r2SCAN+SOC run on BeHg4Te5 in I-4, tetragonal finished: enthalpy of formation = -0.3 eV per atom
HSE06 run on BeCdO2 in Pmn21, orthorhombic finished: calculated smallest direct gap = 2.837 eV
rVV10 run on C2F6O3 in P-1, triclinic finished: lowest optical-branch frequency at the BZ center (negative for an imaginary mode) = 35.67 cm⁻¹
r2SCAN run on LiAlS2 (lithium aluminum disulfide) in P-3m1, trigonal finished: atomic volume = 16 Å3/atom
HSE06 run on LiCu2VSe2S2 in P2, monoclinic finished: calculated Eg = 1.8 eV
HSE06 run on B5Bi2As2Sb in R3m, +2% biaxial strain in the (0001) plane finished: calculated Eg = 0.8 eV
OFR2 run on Mg2CdZnSe3S in Amm2 finished: hole conductivity effective mass (directional harmonic mean) = 0.418 mₑ, energy of mixing ΔE_mix (reference states: Mg2CdZnSe4 and Mg2CdZnS4, both in space group Amm2) = -3.960 meV atom⁻¹
optPBE-vdW run on ordered Zr1.5Ti1.5C2 in C2, monoclinic finished: mean density of states in a window of roughly ±0.2 eV centred on EF = 0.671 states/eV per atom
PBEsol run on NaInHfF6 in P312, trigonal finished: enthalpy of formation = -3.1 eV per atom
WC run on SrCaBr2 in R-3m finished: mean density of states in a window of roughly ±0.2 eV centred on EF = 0.613 states/eV per atom, average Fermi velocity = 3.321 10⁵ m/s
vdW-DF-cx run on BaAs2Bi in C2/m (remark: doubtful: it includes the strain energy of another functional's geometry) finished: enthalpy of formation = -0.5 eV per atom
HSE06 run on Fr2K3Cl5 in C2/m, monoclinic finished: lowest optical-branch frequency at the BZ center (negative for an imaginary mode) = 28.92 cm⁻¹
r2SCAN+SOC run on CsK2Cl3 in P-3m1, trigonal finished: calculated smallest direct gap = 5.539 eV
PBEsol run on Y2In3Ga3As8 in P3m1, trigonal (remark: without LO-TO splitting) finished: ω_max(Γ) = 259 cm⁻¹
HSE12s run on AgIn2AsTe2 in I-4m2, tetragonal finished: lowest optical-branch frequency at the BZ center (negative for an imaginary mode) = 33.29 cm⁻¹
PBEsol run on ordered Ba0.5Sr0.5Zn2 in Imm2, orthorhombic finished: longitudinal wave velocity of the polycrystalline aggregate = 3.083 km/s, polycrystalline transverse sound velocity = 1.498 km/s, Debye temperature ΘD from the average sound velocity = 174.7 K